α-GaAsO4 in P3121, -1.5% biaxial strain in the (11-20) plane; PBE0@PBE; calculated E_g (direct) 5.761 eV
MoWS2Se2, freestanding sheet, +2.25% biaxial strain in its plane; revTPSS; calculated E_g (direct) 1.312 eV